DFT results

When HfAuAl (P63/mmc, no. 194) (constrained to the NbAuAl lattice) is calculated with SevenNet-l3i5 (machine-learned potential) (remark: without LO-TO splitting), the maximum zone-center phonon frequency (no LO-TO splitting) is 280 cm^-1.
When ordered Mg0.25Cd0.25Zn0.5Te (R3m, no. 160) is calculated with r2SCAN, the volume per atom is 32 Å3/atom.